With r2SCAN meta-GGA, we obtain for Al3AgAs2Se2 (P-4m2) a CBM effective mass of 0.16 m_e.

Calculations on AuCs3C4N4 (R3c) with DFT (PBEsol) yield a CBM effective mass of 3.07 m_e.

With DFT (PBEsol), we obtain for CdCu2SiS2Te2 (Fmm2) a CBM effective mass of 0.14 m_e.

With DFT (PBEsol), we obtain for Ti2Ge3C5 (R3m) (remark: doubtful) a CBM effective mass of 0.94 m_e.

With DFT (PBEsol), we obtain for Al2Ag2Se3S (C2) a CBM effective mass of 0.14 m_e.

Calculations on Cd2MgS3 (P3m1) (ε_biax = +3.6% in the (0001) plane) with DFT-LDA yield a CBM effective mass of 0.14 m_e.

With r2SCAN meta-GGA, we obtain for Zn2CdMgO4 (Amm2) a CBM effective mass of 0.23 m_e.

With r2SCAN meta-GGA, we obtain for Ga2Cu2SeSTe2 (C2) a CBM effective mass of 0.09 m_e.

Calculations on Cs4PdPtH4 (Cmmm) with r2SCAN meta-GGA yield a CBM effective mass of 0.41 m_e.

Calculations on InAlO3 (Cmc21) with rVV10 yield a CBM effective mass of 0.28 m_e.

Calculations on La2O2Te (P-3m1) with TM yield a CBM effective mass of 0.62 m_e.

With r²SCAN+rVV10, we obtain for LuNbO4 (Cmc21) a CBM effective mass of 1.48 m_e.

Calculations on IrKRb2O6 (Fm-3m) with MS0 yield a CBM effective mass of 1.32 m_e.

Calculations on SnCdMgSeS2 (Cm) with r2SCAN meta-GGA (remark: doubtful) yield a CBM effective mass of 0.28 m_e.

Calculations on BTaO4 (F-43m) with HSEsol yield a CBM effective mass of 0.65 m_e.

Calculations on H5NI2 (Imm2) with GLLB-SC yield a CBM effective mass of 0.39 m_e.